Calculated properties

Task: estimate the harmonic transition-state theory on r²SCAN+rVV10//rev-vdW-DF2 result for the splitting of cyclo[CH(O)CH<sub>2</sub>CH<sub>2</sub>CHCHCH<sub>2</sub>CH<sub>2</sub>CH] into cycloocta-1,5-diene and atomic oxygen on rhodium (211) (all species adsorbed) (cod: 1,5-cyclooctadiene) (remark: the same calculation in rev-vdW-DF2 missed its lab check on barriers; the slab's lower magnetic state isn't used).
Answer: log10 of the forward rate constant in s⁻¹ at 200 °C 3.9, log10 of the forward rate constant in s⁻¹ at 300 °C 5.6, log10 of the forward rate constant in s⁻¹ at 400 °C 6.8 and 300 °C reverse rate constant per site at unit coverages, log10(k/s⁻¹) -1.7

Q: What does harmonic transition-state theory on optB88-vdW//rev-vdW-DF2 give for the reaction Ru(dmpd)* + O* → Ru(CH3C(CH)CHC(CH2)CH3)* + OH* on Ru(0001) (dmpd: 2,4-dimethylpentadienyl) (remark: the same calculation in rev-vdW-DF2 missed its lab check on barriers)?
A: The log10 of the forward rate constant in s⁻¹ at 200 °C, per site at unit coverages is -5.2, the log10 of the forward rate constant in s⁻¹ at 300 °C, per site at unit coverages is -1.8, the log10 of the forward rate constant in s⁻¹ at 400 °C, per site at unit coverages is 0.5 and the 300 °C reverse rate constant per site at unit coverages, log10(k/s⁻¹) is 0.9.

Task: estimate the harmonic transition-state theory on optB88-vdW//rev-vdW-DF2 result for the reaction MoCp2* → Mo(Cp)* + (Cp)* on Si-terminated tetragonal MoSi2(112) (remark: the same calculation in rev-vdW-DF2 missed its lab check on barriers; the saddle is mainly another motion than the bond's breaking).
Answer: log10 of the forward rate constant in s⁻¹ at 200 °C 9.7, log10 of the forward rate constant in s⁻¹ at 300 °C 10.4 and log10 of the forward rate constant in s⁻¹ at 400 °C 10.8

Q: What does harmonic transition-state theory on rev-vdW-DF2 give for ZnBr* → Zn* + Br* on Mo(110) (remark: this method missed its lab check on barriers)?
A: The log10 of the forward rate constant in s⁻¹ at 200 °C is 11.9, the log10 of the forward rate constant in s⁻¹ at 300 °C is 12.0, the log10 of the forward rate constant in s⁻¹ at 400 °C is 12.0 and the 300 °C reverse rate constant per site at unit coverages, log10(k/s⁻¹) is 6.8.